Simulation summary

- TiNbAl6(010) slab (C2/m), 3.8 Å thick layer: r²SCAN WF 4.26 eV
- LaRh4Sn6(001) slab (I-42m), 9.6 Å thick layer: r²SCAN WF 4.58 eV
- Zr3Cu4Al2(100) slab (C2/m), 8.7 Å thick layer: LDA WF 3.77 eV
- Pd2B(010) slab (Pnnm), 7.6 Å thick layer: SG4 WF 4.46 eV